Computed values

When amidine formation on Ru(101̄1) via Me-amd(ad) + N₂H₄(ad) → HMe-amd(ad) + NH₂NH(ad) (HMe-amd: N,N'-dimethylacetamidine, Me-amd: N,N'-dimethylacetamidinate) is calculated with harmonic transition-state theory on RPBE//rev-vdW-DF2, the log10(k_f/s⁻¹) at 200 °C, per site at unit coverages is 4.7, the log10(k_f/s⁻¹) at 300 °C, per site at unit coverages is 6.0, the log10(k_f/s⁻¹) at 400 °C, per site at unit coverages is 6.9 and the log10(k_rev/s⁻¹) at 300 °C, per site at unit coverages is 3.7.
When the reaction O-[C3H9Si]* + Hf(NMe2)4 → O-Hf(NMe2)3* + [C3H9Si]NMe2 (Hf(NMe2)4 = tetrakis(dimethylamido)hafnium) at a full inhibitor layer of (dimethylamino)trimethylsilane (bound by SiMe3(NMe2) + H* → SiC3H9* + C2H7N; 3.4 per nm²), less one molecule per cell, on amorphous InGaZnO4 with 6.9 OH per nm² (1.16 nm² cell, gas at 10 Pa) is calculated with transition-state theory on rev-vdW-DF2//r2SCAN+rVV10 (remark: not checked against measurements; one patch of a glass that a learned potential made; the slab has a lower form; with estimated vibrations), the log10 of the site-normalized net reaction rate in s⁻¹ at 150 °C, with competing channels neglected is -29.7, the log10 of the site-normalized net reaction rate in s⁻¹ at 250 °C, with competing channels neglected is -25.3 and the log10 of the site-normalized net reaction rate in s⁻¹ at 350 °C, with competing channels neglected is -22.3.
We ran PBE0-D3(BJ) on gaseous MnCp(CO)2(OH2) and found that its shortest Mn-C distance, centre to ligand is 1.765 Å, its maximum Mn-C distance between the central atom and its ligands is 2.163 Å, its interatomic distance between the central manganese atom and the oxygen atom of the ligand is 2.122 Å, its IAO net atomic charge on the central manganese atom is 0.63 e and its QTAIM charge on the central Mn is 0.98 e.
When the hcp Ru(0001) / B20 PdAl(001) junction (stacking from bottom to top, 15:4 coincidence cell, strain ≤ 1%, close-packed rows rotated by 7° from one crystal to the next) is calculated with LAK + Landauer transport (remark: the same calculation in r2SCAN missed its lab check on sharp joins of pure metals; an idealized interface), the areal resistance is 3.55 fΩ m², the average probability that an electron coming from the lower Ru is reflected is 88.3 %, the averaged electron reflection probability from the overlying PdAl side is 52.7 % and the G/A (Landauer) is 0.1985 ×10¹⁵ S/m².
We ran PBE0-D3(BJ) on the gas-phase reaction Ta(NEt2)5 → Ta(NEt2)4 + NEt2 and found that its d(Ta-N) to the leaving ligand in the reactant is 2.073 Å, its total WMBO to the leaving ligand is 0.86, its relaxed force constant of the breaking bond is 246 N/m, its Q_Bader(L), L = leaving ligand, reactant geometry is -0.56 e and its vertical bond dissociation energy, electronic energy only is 383 kJ/mol.
When the gas-phase reaction CH3CHCHCCH → CH3CCCCH + H2 is calculated with ωB97M-V//PBE0-D3(BJ) (remark: not checked against measurements), the heat of reaction, ΔH, at 298 K is 168.6 kJ/mol.
We ran r2SCAN on Ta impurity at the bcc-Mo Σ13(510)[001] STGB (substitutional at a Mo site 1.6 Å from the GB plane, one solute per 0.76 nm²) (remark: this method missed its lab check) and found that its energy of the segregated solute minus that of the solute on a substitutional site in bulk Mo is 0.04 eV.
We ran scalar-relativistic MP2 on a neutral Ge atom interacting with a neutral Ru atom in vacuum (lowest state found, head-on (180° c.m. scattering), c.m. energies) (remark: not checked against measurements; far from CCSD(T), as second order isn't enough) and found that its apsis of the collision at 1 eV is 1.672 Å, its apsis of the collision at 3 eV is 1.623 Å and its apsis of the collision at 10 eV is 1.501 Å.
We ran r2SCAN on an O atom (bonded to 3 Ga; 3.76 Å from the defect) at interstitial H (charge -1; as a hydroxyl; nearest metals Ga at 2.4 Å, Ga at 2.4 Å, In at 2.5 Å, In at 2.6 Å and Ga at 3.0 Å) in amorphous indium-gallium oxide (1:5 In:Ga) (remark: not checked against measurements; a learned potential made the glass; metals trap two of the electrons, and in HSE06 such forms are almost never as stable as charge +1; without the cell's charged background, about 0.2 eV higher per unit of positive charge; with the core hole its sign may differ) and found that its O 1s BE shift (initial state only) vs. mean O BE of the defect-free film is -0.39 eV and its initial-state chemical shift of the O 1s XPS binding energy from the same atom's defect-free value is 0.22 eV.
We ran r2SCAN on HSE06 geometries on the H–H complex (Hᵢ–Hᵢ) in monoclinic O₂Zr (charge -1, spin 1/2, about C1 symmetry, nucleus: H with 1 O at 0.98 Å and 1 Zr at 2.40 Å, part of the defect, 2.4 Å from the atom with the most spin) (remark: this charge is never the stable one) and found that its isotropic component of the ¹H hyperfine tensor is 13.1 MHz, its ¹H anisotropic hyperfine constant b (A∥ = a + 2b) is 2.14 MHz and its N↑ − N↓ in the atom's Voronoi cell is 0.014 electrons.
We ran PBEsol on polar orthorhombic (Pca21) ZrO2 with Gd on 3.12% of the cation sites and F on 1.56% of the anion sites (stress-free, one quasi-random Zr31GdO63F cell) (remark: not checked against measurements) and found that its B_VRH is 205 GPa and its Hill-averaged shear modulus is 101 GPa.
We ran LDA on monoclinic (P21/c) Hf0.5Zr0.5O2 with La on 6.25% of the cation sites and Ta on 6.25% of the cation sites (stress-free, one quasi-random Hf14Zr14La2Ta2O64 cell) (remark: not checked against measurements) and found that its pseudocubic short-axis length is 5.100 Å, its median of the three pseudocubic lattice parameters is 5.192 Å and its largest pseudocubic lattice parameter is 5.243 Å.
When an N atom (bonded to 2 H and C) of gaseous ethylamine (EtNH2) (in the isolated-molecule limit) is calculated with r2SCAN on r2SCAN+rVV10 geometries, the ground-state partial charge on N from Bader analysis is -1.17 e and the Bader charge on core-ionised N, counting the hole's positive charge is -1.15 e.
We ran PBEsol on (Ca, Si)-codoped w-Al₀.₇₅Sc₀.₂₅N with Ca on 2.08% and Si on 2.08% of cation sites (fully relaxed Al₃₄Sc₁₂SiCaN₄₈ supercell, one special quasi-random structure) and found that its longitudinal sound velocity v_33^D is 9.02 km/s.
We ran ωB97X-D3(BJ) on the gas-phase reaction Mo(MeCp)(CO)2(NO) + Si(OH)4 → Mo(OSi(OH)3)(CO)2(NO) + MeCpH (second reactant: a molecular model of a silanol, in a model with no Si-H; surface modeled: silica; MeCpH: 1-methylcyclopentadiene) and found that its H–C internuclear separation for the new bond in the second-listed product is 1.11 Å and its H–C Mayer bond order in the second product (new bond) is 0.92.
When V_O near the orthorhombic Hf₀.₅Zr₀.₅O₂(100)/amorphous SiO₂ interface (0.3 Å into the orthorhombic Hf0.5Zr0.5O2 from interface 1, at a site bonded to 1 Hf + 1 Si + 1 Zr) is calculated with HSE06 (remark: one site in one model), the total spin magnetization in charge state 0 is 0.00 Bohr magnetons and the shortest Si-Zr distance across the vacancy in charge state 0 is 2.86 Å.
When the etch step SOCl2(g) → Cl (on 1 Mg) + SOCl (on 2 Mg and 1 O) (SOCl2 breaking its S-Cl bond) on clean (100) facet of MgO (1.41 nm² surface cell) is calculated with r2SCAN+rVV10, the scissile Cl–S bond length in the transition structure is 2.58 Å.
We ran CCSD(T)//PBE0-D3(BJ) on the gas-phase reaction OsCp2 + NH3 → OsCp(NH2) + CpH (remark: not checked against measurements; the saddle lies below the separated products; the barrier from the reactants' complex may be much higher) and found that its ΔH^‡ at 298 K for one step, referenced to isolated reactants is 219.2 kJ/mol.
We ran rev-vdW-DF2 with HSE06 band edges on Mo replacing Sn in rutile O₂Sn (chemical potentials referenced to the elemental phases) (remark: not checked against measurements) and found that its E_form (E_F at midgap) is -2.01 eV and its most stable charge state with the Fermi level at midgap is 2 e.
We ran DD-PBE0 on HSE06 geometries on Ni at a substitutional site in diamond cubic Si (Fd3̄m) (charge +1, spin 1/2, about C3v symmetry, nucleus: Si with 4 Si at 2.36 Å, 7.64 Å from the atom with the most spin, mean of 3 alike) (remark: sensitive to the k-mesh) and found that its N↑ − N↓ in the atom's Voronoi cell is 0.009 electrons.
When a vacancy on Al's site in alpha-Al2O3 (R-3c) (charge -3, no free-carrier scattering, 1e20 defects/cm³, averaged over directions) is calculated with r2SCAN + T-matrix and Boltzmann transport (remark: this method missed its lab check on dopants that give free carriers; the defect's scattering is probably a little low; the change in the bonds probably reaches beyond the atoms calculated; a lower structure may have been missed; this charge state may not be the stable one), the κ_L (300 K, boundary MFP 20 nm) is 10.4 W m⁻¹ K⁻¹, the κ_L (300 K, boundary MFP 100 nm) is 16.5 W m⁻¹ K⁻¹ and the κ_L (300 K, boundary MFP 1000 nm) is 24.5 W m⁻¹ K⁻¹.
When polar orthorhombic (Pca21) HfO₂ with Mg on 9.38% of the cation sites and compensating vacancies on 4.69% of the O sites (stress-free, one Hf₂₉Mg₃O₆₁ SQS, monodomain, 1 = long axis, 3 = polarization direction with fluorite as the nonpolar reference) is calculated with HSE06 (remark: not checked against measurements), the elastic stiffness C44 is 67 GPa, the elastic stiffness C55 is 62 GPa and the elastic stiffness C66 is 90 GPa.
When the reaction Si(OSiH₃)₂F-OSiH₃ + HF + HCl (aq, Si-O cleavage, SiO₂ cluster model) (associative route in 1 M pre-associated etchant with 3 extra explicit solvent waters) is calculated with PBE0-D3(BJ)/SMD//B3LYP-D4 (remark: this method missed its lab check; the change with temperature is unreliable), the log₁₀(k_TST/s⁻¹) per bond (80 °C, [preassociated etchant] = 1 M) is 1.1.
When the reaction N-H* + Ru(C6H6)(chd) → N-Ru(C6H6)(chd·H)* (Ru(C6H6)(chd) = (benzene)(1,3-cyclohexadiene)ruthenium) at a full inhibitor layer of acetic acid (bound by AcOH + NH2* → C2H3O2* + NH3; 4.3 per nm²), less one molecule per cell, on a-Si₃N₄ with 4.3 NH₂/nm² and 4.3 NH/nm² (at a gas pressure of 10 Pa, in a 1.16 nm² simulation cell) is calculated with transition-state theory on r2SCAN+rVV10 (remark: not checked against measurements; a spectator ligand has slipped on or left its metal; its edge-sharing tetrahedra may be unusually reactive; one patch of a glass that a learned potential made; the slab has a lower form; with estimated vibrations), the Arrhenius activation energy of the reaction from the adsorbed state at 250 °C is 1.96 eV, the log10 of the first-order pre-exponential factor for reaction of the adsorbed species in s⁻¹ at 250 °C is 13.3, the log10 of the forward rate constant from the adsorbed state (s⁻¹) at 250 °C is -5.7, the decadic logarithm of the reverse reaction rate constant, k in s⁻¹, at 250 °C is 6.7 and the log10 of the forward turnover frequency in s⁻¹ at 250 °C, neglecting the reverse reaction is -12.1.